Formula & Case & Method & Remark & Result \\
\hline
Fe_3/W2N(001), tetragonal β-Mo2N prototype, unterminated & lowest form found, including any reaction with the surface & GGA-PBEsol & the same calculation in r2SCAN+rVV10 missed its lab check; it reacts with the surface, and a lower structure may well be missing; its magnetic state differs between methods; the surface is metastable, as it has a lower form & E_b/n relative to isolated adatoms (positive = attractive) 0.11 eV; per-atom energy with the bulk metal as zero -0.16 eV; average binding energy per atom of the supported cluster, free-atom reference (positive = bound) 5.82 eV \\
Pt_2 on bare Si(100)-p(2×2) featuring buckled surface dimers, no passivation & lowest form found, including any reaction with the surface & HSE06+D3(BJ)//r2SCAN+rVV10 & the same calculation in r2SCAN+rVV10 missed its lab check; an atom lies within the surface; it reacts with the surface, and a lower structure may well be missing; the program warned about an electronic state & E_b/n relative to isolated adatoms (positive = attractive) 0.46 eV; average binding energy per atom of the supported cluster, free-atom reference (positive = bound) 5.90 eV \\
supported Mn_4 cluster on bare ZrN(100) & lowest form found, unreacted with the surface & RPBE & the same calculation in r2SCAN+rVV10 missed its lab check & E_b/n relative to isolated adatoms (positive = attractive) 0.62 eV; average binding energy per atom of the supported cluster, free-atom reference (positive = bound) 2.08 eV; fragmentation energy into adsorbed clusters of 2 and 2 atoms 1.14 eV \\
manganese cluster containing 3 atoms, supported on aluminum(111) & lowest form found, unreacted with the surface & r2SCAN+rVV10 & this method missed its lab check & E_b/n relative to isolated adatoms (positive = attractive) 0.43 eV; average binding energy per atom of the supported cluster, free-atom reference (positive = bound) 2.57 eV \\
Mg_3 on TiN(111):O, with O in all sites of the next N layer & lowest form found, unreacted with the surface & RPBE & the same calculation in r2SCAN+rVV10 missed its lab check; an idealized termination & E_b/n relative to isolated adatoms (positive = attractive) -0.21 eV; energy cost of splitting off one atom as an isolated adatom -0.18 eV; per-atom energy with the bulk metal as zero -0.50 eV; average binding energy per atom of the supported cluster, free-atom reference (positive = bound) 1.83 eV \\
supported Mg_4 cluster on bare β-phase Si3N4(0001) & lowest form found, unreacted with the surface & r2SCAN+rVV10 & this method missed its lab check; the intact adatom is only metastable; the surface is metastable, as it has a lower form & E_b/n relative to isolated adatoms (positive = attractive) -0.17 eV \\
cluster of 2 Sb atoms on a 4H-SiC(0001) surface whose top-layer Si atoms are each terminated by a single H & lowest form found, unreacted with the surface & HSE06+D3(BJ)//r2SCAN+rVV10 & the same calculation in r2SCAN+rVV10 missed its lab check; rests on an intact structure that is metastable against reacting with the surface & E_b/n relative to isolated adatoms (positive = attractive) 1.34 eV; energy cost of splitting off one atom as an isolated adatom 2.68 eV \\
a 3-atom Ti cluster on Ag(111) & lowest form found, unreacted with the surface & r2SCAN+rVV10 & this method missed its lab check & E_b/n relative to isolated adatoms (positive = attractive) 0.74 eV; energy cost of splitting off one atom as an isolated adatom 1.54 eV; per-atom energy with the bulk metal as zero 1.59 eV; average binding energy per atom of the supported cluster, free-atom reference (positive = bound) 3.29 eV \\